Simulation summary

With r2SCAN meta-GGA, we obtain for K2Na2IO6 [C2/m, #12] a formation energy of -1.23 eV per atom.

With r2SCAN meta-GGA, we obtain for NiCuGe [P4/nmm, #129] a formation energy of -0.08 eV per atom.

Calculations on SrTiAsO [P63mc, #186] with r2SCAN meta-GGA yield a formation energy of -2.05 eV per atom.

With r2SCAN meta-GGA, we obtain for K2Po(OH)6 [R-3, #148] a formation energy of -1.25 eV per atom.

Calculations on PuI2F [R3m, #160] with r2SCAN+rVV10 yield a formation energy of -2.38 eV per atom.

With r2SCAN meta-GGA, we obtain for YTi2TaO8 [C2/m, #12] a formation energy of -3.35 eV per atom.

With r2SCAN meta-GGA, we obtain for LaInO3 [P21/m] a formation energy of -2.72 eV per atom.

With r2SCAN meta-GGA, we obtain for Y6PtAg5 [Cmmm, #65] a formation energy of -0.49 eV per atom.

Calculations on RuO3 [P6322] with r2SCAN meta-GGA yield a formation energy of -0.83 eV per atom.

Calculations on Cs3In2I5Br2 [I4/mmm, #139] with r2SCAN+rVV10 yield a formation energy of -1.26 eV per atom.

With r2SCAN+rVV10, we obtain for CsDy2Ag3Te5 [Cmcm, #63] a formation energy of -1.04 eV per atom.

Calculations on CaNi5P2 [Immm, #71] with r2SCAN meta-GGA yield a formation energy of -0.64 eV per atom.

Calculations on LaPrNd2O4Se3 [Amm2, #38] with r2SCAN meta-GGA yield a formation energy of -3.04 eV per atom.

Calculations on Rb3Bi3UTe8 [R-3m] with r2SCAN+rVV10 yield a formation energy of -0.76 eV per atom.

Calculations on Hf4NbN5 [I4/m] with r2SCAN meta-GGA yield a formation energy of -1.75 eV per atom.

Calculations on Na3Ce2MnS6 [C2/m] with r2SCAN meta-GGA yield a formation energy of -1.77 eV per atom.